Calculated properties

Within r²SCAN, BiTiGeO6 (P-31c) is found to have an imaginary dielectric function ε<sub>2</sub> (interband only) at 3 eV of 3.4 and an imaginary dielectric function ε<sub>2</sub> (interband only) at 5 eV of 5.0.